Computed values

With DFT (PBEsol), we obtain for Al at the Mg position in ordered Mg₀.₅Hg₀.₅Te in C2/c (with 12.5% aluminum) a calculated maximum gap around the Fermi energy of 0.375 eV and a calculated energy of the lowest unoccupied state relative to the highest occupied state of 0.000 eV.
Calculations on a neutral Ga vacancy in InGaAl2N4 in I-42m (32-atom cell) with DFT-LDA yield a calculated maximum gap around the Fermi energy of 0.994 eV and a calculated energy of the lowest unoccupied state relative to the highest occupied state of 0.161 eV.